First-principles data

| Crystal | System | Functional | Remark | Quadrupole coupling C_Q of ⁶⁷Zn [MHz] | Field-gradient asymmetry η |
|---|---|---|---|---|---|
| InGaZnO<sub>4</sub> (amorphous, quench rate = 270 K/ps) | Zn atom (neighbours O at 1.89, 2.01, 2.01 and 2.14 Å; nearest metal Zn at 2.72 Å; 2.88 Å from the defect) at interstitial H (charge +1; as a hydroxyl; nearest metals In at 2.6 Å, In at 2.7 Å, In at 2.8 Å, Ga at 2.8 Å and Zn at 2.9 Å) | DFT-r2SCAN | such values missed their lab check; a learned potential made the glass; includes a lasting rearrangement of the glass | -24.1 | 0.79 |